First-principles data

Calculations on an In atom (bonded to 6 O; to 5 O without the defect; 2.98 Å from the defect) at interstitial H (charge -1; as a hydroxyl; nearest metals In at 2.5 Å, Ga at 2.6 Å, Ga at 2.6 Å, In at 3.0 Å and Ga at 3.2 Å) in amorphous In-Ga oxide (In:Ga = 1:5) with r²SCAN (remark: such values missed their lab check, which had only other elements; a learned potential made the glass; metals trap two of the electrons, and in HSE06 such forms are almost never as stable as charge +1) yield a C_Q (e²qQ/h) of ¹¹⁵In of 136 MHz and a quadrupole asymmetry parameter η of 0.49.